DFT results

Nb2AlC MAX phase (space group P63/mmc)
functional: r2SCAN
electronic DOS in a window of about ±0.4 eV centered on the Fermi energy: 0.350 states/eV per atom

YNiSn(10-10) surface (space group No. 189), 18.7 Å thin film
functional: PBEsol
workfunction: 3.35 eV

KAuTe (space group No. 194)
functional: MS0
remark: doubtful: it includes the strain energy of another functional's geometry
E_f: -0.76 eV/atom

Ta3Ru4Al(11-20) surface (space group No. 166), 10.9 Å thin film
functional: PBEsol
electronic DOS in a window of about ±0.2 eV centered on the Fermi energy: 0.556 states/eV per atom

SrZn2InGa (space group I4mm), (100) surface, 4.4 Å film
functional: r²SCAN+SOC
workfunction: 3.45 eV

CaCrO3(001) surface (space group No. 62), 5.2 Å thin film
functional: HSE06
remark: not the ground state
valence band maximum below the vacuum level: 6.36 eV

Cr2CoGaO6 (space group No. 146), Cd incorporated on the Co sublattice (Cd(Co)), substituted fraction x = 1/4
functional: PBEsol
total spin moment per cell: 23 Bohr magnetons
maximum local spin moment: 2.471 Bohr magnetons

Nb3CN2 (space group P21), (010) surface, 15.6 Å film
functional: HSE06
workfunction: 3.40 eV

MgZr5In6 (space group No. 2), Hf incorporated on the Zr sublattice (Hf(Zr)) (next to 8 In, 1 Mg and 3 Zr), substituted fraction x = 1/10
functional: r²SCAN+SOC
remark: doubtful: it includes the strain energy of another functional's geometry
substitution energy E_sub: 0.40 eV

BeHg3Te3S (space group No. 6)
functional: PBEsol
highest Gamma-point phonon wavenumber of the calculated cell: 473.1 cm-1
formation energy referenced to the Amm2 phases of BeHg3Te4 and BeHg3S4: 26.52 meV atom⁻¹

CaIrPtSi2 (space group Cmme), Ru substituting for Ir, 1 in 6
functional: HSE06
substitution energy E_sub: 0.47 eV

ZrNiSi (space group No. 129)
functional: PET-OMat-S (machine-learned potential)
compression modulus: 152 GPa

K2CdO2(010) surface (space group No. 60), 9.2 Å thin film
functional: LDA
valence band maximum below the vacuum level: 3.44 eV

MgPb3S3Se(010) surface (space group No. 8), 8.2 Å thin film
functional: HISS
calculated direct gap Eg,dir: 2.452 eV

BeCdSe2(010) surface (space group No. 26), 7.0 Å thin film
functional: HSE06
electron affinity χ: 3.17 eV

Mn3Fe3Ga2 (space group Pmmm), neutral Fe vacancy (site 2 of 3), 32-atom cell, from the pure elements
functional: SevenNet-l3i5 (machine-learned potential)
remark: doubtful: it relaxed to a cell whose proportions differ from the given one's by over 8%
E_f: 0.67 eV

Pd2Ni2GeTi (space group No. 99)
functional: r2SCAN
remark: doubtful: the average over energy may be far from the value at the Fermi level itself, and can even change the other way
electronic DOS in a window of about ±0.4 eV centered on the Fermi energy: 0.529 states/eV per atom

rhombohedral LaNiO3, Hf incorporated on the Ni sublattice (Hf(Ni)), 25% Hf-doped
functional: PBEsol+SOC
electronic DOS in a window of about ±0.4 eV centered on the Fermi energy: 0.241 states/eV per atom
total spin moment per cell: 3.754 Bohr magnetons
maximum local spin moment: 1.186 Bohr magnetons
largest absolute orbital contribution to an atom's magnetic moment: 0.109 Bohr magnetons

TiPd2Zn3 (space group No. 99)
functional: PBEsol
mean atomic volume: 14.3 Å³/atom

SrMg5In2 (space group No. 71), neutral In-on-Mg antisite defect (In(Mg)) (9-fold site), 24-atom host supercell
functional: mBEEF
electronic DOS in a window of about ±0.4 eV centered on the Fermi energy: 0.352 states/eV per atom

Y3Ag3Si2Ge (space group No. 189)
functional: r2SCAN
mean atomic volume: 20.3 Å³/atom

LaYScAlO6 (space group No. 146)
functional: vdW-DF-cx
hole effective mass (harmonic mean over directions): 1.803 m₀

Nb5S4(101) surface (space group No. 87), 6.2 Å thin film
functional: AM05
workfunction: 3.40 eV

ordered Hf0.8Zr0.2S0.8Se1.2 (space group No. 8), nanosheet, 2 layers thick
functional: HSE06+D3(BJ)
electron affinity χ: 4.96 eV